Within ωB97M-V//ωB97X-D3(BJ), gaseous CF3OO (name: trifluoromethylperoxyl radical) is found to have a change in the cation's energy on relaxing from the neutral's geometry (the cation is in loosely held pieces) of -1.67 eV and a change in the anion's energy on relaxing from the neutral's geometry of -0.79 eV. Within ωB97M-V//ωB97X-D3(BJ), gaseous IrI(CO)2 (name: dicarbonyliodoiridium) is found to have a change in the cation's energy on relaxing from the neutral's geometry of -0.40 eV and a change in the anion's energy on relaxing from the neutral's geometry of -0.41 eV. gaseous Si(SiMe3)Cl3 (name: trichloro(trimethylsilyl)silane) was studied in ωB97M-V//ωB97X-D3(BJ), where its change in the cation's energy on relaxing from the neutral's geometry equals -0.83 eV. gaseous FeO(OH) (name: hydroxooxoiron) was studied in ωB97M-V//ωB97X-D3(BJ) (remark: a ground state's spin is unsure; spin-contaminated), where its change in the cation's energy on relaxing from the neutral's geometry equals -0.57 eV. Within ωB97M-V//ωB97X-D3(BJ), gaseous ScCl3(AsH3) (name: (arsine)trichloroscandium) is found to have a change in the cation's energy on relaxing from the neutral's geometry of -1.22 eV and a change in the anion's energy on relaxing from the neutral's geometry of -0.71 eV. Within ωB97M-V//ωB97X-D3(BJ), gaseous Sb(iPr)Cl2 (name: dichloro(isopropyl)antimony) is found to have a change in the cation's energy on relaxing from the neutral's geometry of -0.45 eV. gaseous AlCl2(OEt) (name: dichloro(ethoxo)aluminium) was studied in ωB97M-V//ωB97X-D3(BJ), where its change in the cation's energy on relaxing from the neutral's geometry equals -0.74 eV. Within ωB97M-V//ωB97X-D3(BJ), gaseous VCl3I (name: trichloroiodovanadium) is found to have a change in the cation's energy on relaxing from the neutral's geometry of -0.19 eV and a change in the anion's energy on relaxing from the neutral's geometry of -0.49 eV.